Simulation summary

formula  space group  system  theory  remark  result
scandium trialuminide  Pm-3m  V_Sc center  PBEsol + dilute-defect thermodynamics with r2SCAN vibrations  the same calculation in r2SCAN missed its lab check on diffusion in compounds  log10 of the equilibrium defect site fraction (per lattice site) at 400 °C, on-stoichiometry -10.0; log₁₀ of the thermal-equilibrium defect concentration per lattice site at 400 °C for an 0.2 at.% Al excess -3.1; log₁₀ of the thermal-equilibrium defect concentration per lattice site at 400 °C for an 0.2 at.% Sc excess -16.2
Al8Mo3  C2/m  V_Mo center, Wyckoff site of multiplicity 2 (2/m), cell setting with β = 101°  r2SCAN + dilute-defect thermodynamics with r2SCAN vibrations  this method missed its lab check on diffusion in compounds; uses lower magnetic states in which it wasn't relaxed  log10 of the equilibrium defect site fraction (per lattice site) at 400 °C, on-stoichiometry -13.5; log₁₀ of the thermal-equilibrium defect concentration per lattice site at 400 °C for an 0.2 at.% Al excess -4.9; log₁₀ of the thermal-equilibrium defect concentration per lattice site at 400 °C for an 0.2 at.% Mo excess -21.4
purple plague  Fm-3m  Al_Au center  PBEsol + dilute-defect thermodynamics with r2SCAN vibrations  not checked against measurements  log10 of the equilibrium defect site fraction (per lattice site) at 400 °C, on-stoichiometry -9.4; log₁₀ of the thermal-equilibrium defect concentration per lattice site at 400 °C for an 0.2 at.% Al excess -2.7; log₁₀ of the thermal-equilibrium defect concentration per lattice site at 400 °C for an 0.2 at.% Au excess -16.3
pentatungsten trisilicide  I4/mcm  W_Si center, 8-fold site with m.2m symmetry  PBEsol + dilute-defect thermodynamics with r2SCAN vibrations  not checked against measurements  log10 of the equilibrium defect site fraction (per lattice site) at 400 °C, on-stoichiometry -5.7; log₁₀ of the thermal-equilibrium defect concentration per lattice site at 400 °C for an 0.2 at.% Si excess -11.6; log₁₀ of the thermal-equilibrium defect concentration per lattice site at 400 °C for an 0.2 at.% W excess -2.7
Al2Ti  Cmmm  Ti_Al center, 2-fold mmm site, lowest form of this kind found, setting with a < b  r2SCAN + dilute-defect thermodynamics with r2SCAN vibrations  not checked against measurements; uses lower magnetic states in which it wasn't relaxed  log10 of the equilibrium defect site fraction (per lattice site) at 400 °C, on-stoichiometry -8.5; log₁₀ of the thermal-equilibrium defect concentration per lattice site at 400 °C for an 0.2 at.% Al excess -14.3; log₁₀ of the thermal-equilibrium defect concentration per lattice site at 400 °C for an 0.2 at.% Ti excess -2.7
pentatitanium trisilicide  P63/mcm  Si_Ti center, 4-fold site with point symmetry 3.2  RPBE + dilute-defect thermodynamics with r2SCAN vibrations  not checked against measurements  log10 of the equilibrium defect site fraction (per lattice site) at 400 °C, on-stoichiometry -22.7; log₁₀ of the thermal-equilibrium defect concentration per lattice site at 400 °C for an 0.2 at.% Si excess -9.7; log₁₀ of the thermal-equilibrium defect concentration per lattice site at 400 °C for an 0.2 at.% Ti excess -30.9
vanadium disilicide  P6222  v_V center  r2SCAN + dilute-defect thermodynamics with r2SCAN vibrations  this method missed its lab check on diffusion in compounds  log10 of the equilibrium defect site fraction (per lattice site) at 400 °C, on-stoichiometry -14.6; log₁₀ of the thermal-equilibrium defect concentration per lattice site at 400 °C for an 0.2 at.% Si excess -2.5; log₁₀ of the thermal-equilibrium defect concentration per lattice site at 400 °C for an 0.2 at.% V excess -22.7
OsAl  Pm-3m  V_Al center  RPBE + dilute-defect thermodynamics with r2SCAN vibrations  the same calculation in r2SCAN missed its lab check on diffusion in compounds; uses lower magnetic states in which it wasn't relaxed  log10 of the equilibrium defect site fraction (per lattice site) at 400 °C, on-stoichiometry -23.1; log₁₀ of the thermal-equilibrium defect concentration per lattice site at 400 °C for an 0.2 at.% Al excess -25.1; log₁₀ of the thermal-equilibrium defect concentration per lattice site at 400 °C for an 0.2 at.% Os excess -21.2